Task: estimate the PBEsol result for rutile SnO$_{2}$ (at 5 GPa).
Answer: hole mass (harmonic mean over directions) 1.357 m_e

Task: estimate the r²SCAN result for In5AlAs6 [P-4m2].
Answer: hole mass (harmonic mean over directions) 0.077 m_e

Q: What does PBEsol give for CuAgSiSe$_{3}$ [P2$_{1}$]?
A: The hole mass (harmonic mean over directions) is 0.701 m_e, the shear modulus (Hill average) is 21.89 GPa, the Young's modulus (Hill average) is 59.18 GPa, the highest zone-centre vibration of the computed cell is 425.8 cm⁻¹, the energy of mixing from Cu2SiSe3 and Ag2SiSe3 in the Cmc21 structure is 2.221 meV/atom and the Poisson's ratio (Hill average) is 0.351.

Task: estimate the r²SCAN result for CsBrF$_{2}$ [R$\bar{3}$m] (remark: doubtful).
Answer: hole mass (harmonic mean over directions) 3.554 m_e

Task: estimate the r2SCAN-L result for Ca$_{2}$SeH$_{2}$ [I4/mmm].
Answer: hole mass (harmonic mean over directions) 0.760 m_e

Q: What does r²SCAN give for Ca$_{2}$Cu$_{4}$Se$_{3}$S [Cm]?
A: The hole mass (harmonic mean over directions) is 0.366 m_e, the highest zone-centre vibration of the computed cell is 270.7 cm⁻¹ and the energy of mixing from CaCu2S2 and CaCu2Se2 in the P-3m1 structure is 4.136 meV/atom.

Q: What does LDA give for Al$_{2}$B$_{4}$As$_{3}$Sb$_{3}$ [P3m1]?
A: The hole mass (harmonic mean over directions) is 0.276 m_e.

Task: estimate the PBEsol result for MgSeO4 [Pmn21].
Answer: hole mass (harmonic mean over directions) 2.357 m_e, shear modulus (Hill average) 40.39 GPa, Young's modulus (Hill average) 101.8 GPa, energy relative to the Cmcm structure 35.89 meV/atom and Poisson's ratio (Hill average) 0.260

Q: What does r²SCAN give for Mg2AgGaTe4 [I-42m]?
A: The hole mass (harmonic mean over directions) is 0.390 m_e, the shear modulus (Hill average) is 15.13 GPa, the Young's modulus (Hill average) is 40.46 GPa, the elastic constant C11 is 54.11 GPa and the elastic constant C12 is 35.01 GPa.

Q: What does TASK give for BaSrGe [F$\bar{4}$3m] (remark: doubtful)?
A: The hole mass (harmonic mean over directions) is 0.789 m_e.

Q: What does TASK give for LiBrF$_{4}$ [I$\bar{4}$]?
A: The hole mass (harmonic mean over directions) is 5.707 m_e.

Task: estimate the TASK result for Sc$_{2}$O$_{2}$S [P$\bar{3}$m1].
Answer: hole mass (harmonic mean over directions) 0.750 m_e